Simulation summary

## Bi4Ta2O11 [P-1], (010)-oriented surface, top layer BiO, then O
DFT-r2SCAN results
surface energy: 0.61 J m⁻²

## La3InTe2 [Immm], (001)-oriented surface, top layer LaTe, then LaIn
r2SCAN+rVV10 results
surface energy: 0.86 J m⁻²

## LaErS3 [P21/m], (10-3)-oriented surface, top layer S, then Er, ErS, LaS and S
DFT-r2SCAN results
surface energy: 0.70 J m⁻²

## HgCd2S3 [Cmc21], (100)-oriented surface, top layer CdS, then HgS
r2SCAN+rVV10 results
surface energy: 0.53 J m⁻²

## cubic TiAl3, (110)-oriented surface, top layer half a plane of TiAl, then 2 Al
DFT-r2SCAN results
surface energy: 1.44 J m⁻²

## CaAg [Cmcm], (001) surface, ending in CaAg over CaAg
DFT-r2SCAN results
surface energy: 0.73 J m⁻²

## La2Sc2Sn2O [I4/mmm], (103)-oriented surface, top layer half a plane of ScO, then Sn
DFT-r2SCAN results
surface energy: 1.17 J m⁻²

## AgCuS [Pnma], (001)-oriented surface, top layer S, then Ag
DFT-r2SCAN results
surface energy: 0.45 J m⁻²

## Dy3Fe2Si3 [Cmcm], (010)-oriented surface, top layer 2 Dy, then 2 Si
DFT-r2SCAN results
surface energy: 1.06 J m⁻²

## AgBiS2 [R-3m], (01-12)-oriented surface, top layer half a plane of S, then AgBi
DFT-r2SCAN results
surface energy: 0.32 J m⁻²

## BaAg2In5 [Immm], (103)-oriented surface, top layer Ag, then 2 In
DFT-r2SCAN results
surface energy: 0.49 J m⁻²

## Sr3NiNb2O9 [P-3m1], (01-12)-oriented surface, top layer half a plane of O, then SrNbO
r2SCAN+U results
surface energy: 1.06 J m⁻²

## Sc5O2 [C2/c], (331)-oriented surface, top layer Sc5O2, then Sc5O2
DFT-r2SCAN results
surface energy: 1.30 J m⁻²

## CaMnGe [P4/nmm], (001)-oriented surface, top layer Ca, then Ge
DFT-r2SCAN results
surface energy: 0.51 J m⁻²

## Mn3CoAl4 [P4/mmm], (104)-oriented surface, top layer Mn3CoAl4, then Mn3CoAl4
DFT-r2SCAN results
surface energy: 1.77 J m⁻²

## L21 SmAu2In, (100)-oriented surface, top layer half a plane of Au, then SmIn
DFT-r2SCAN results
surface energy: 1.17 J m⁻²